DFT results

compound & symmetry & case & method & remark & mean of the two principal surface stresses (tension positive) [N/m] \\
\hline
monoclinic MnK2P2S6(010) surface & #14 & K termination above S & r2SCAN+rVV10 & - & -0.2 \\
orthorhombic FeNbP(210) surface & #62 & P termination above Nb & r²SCAN & - & 3.1 \\
orthorhombic Ga2Ca5N4(001) surface & #64 & a half-occupied layer of Ca termination above CaN & r²SCAN & - & 0.2 \\
monoclinic Pd7Mn3(001) surface & #12 & a half-occupied layer of Mn termination above Pd and Pd & r²SCAN & - & 1.0 \\
cubic AlPt3(111) surface & #221 & AlPt3 termination above AlPt3 & r²SCAN & - & 2.6 \\
tetragonal InVTi2(100) surface & #123 & a half-occupied layer of Ti termination above VIn & r²SCAN & - & 0.8 \\
Rb2LiDyBr6 & Fm-3m & (100) surface, ending in half a plane of Rb2Br2 over LiDyBr4 & r2SCAN+rVV10 & 4f levels left out & 0.2 \\
monoclinic IrSiSe(001) surface & #14 & Se termination above Si & r²SCAN & - & -0.1 \\
hexagonal NiSe(0001) surface & #194 & a half-occupied layer of Se termination above Ni & r²SCAN & - & 1.1 \\
monoclinic Ir2BaSi9(111) surface & #15 & BaSi termination above 4 Si & r²SCAN & - & 1.3 \\
Cd5SeS4 & R3m & (11-20) surface, ending in Cd5SeS4 over Cd5SeS4 & r2SCAN+rVV10 & - & 0.2 \\
hexagonal GaAgSr(11-22) surface & #187 & a half-occupied layer of GaAgSr termination above GaAgSr & r²SCAN & - & 0.4 \\
orthorhombic CrYS3(010) surface & #62 & a half-occupied layer of Cr termination above S & r²SCAN & - & 0.2 \\
triclinic Ge2O3F2(110) surface & #2 & O termination above F (out of GeF), a half-occupied layer of F, Ge (out of GeF), Ge, O and O & r²SCAN & - & -1.6 \\
LaSn2 & Cmmm & (001) surface, ending in half a plane of La2Sn over 3 Sn & r²SCAN & - & 0.5 \\
tetragonal Cu3Ag4F10(001) surface & #139 & F termination above Ag & r²SCAN & - & 0.4 \\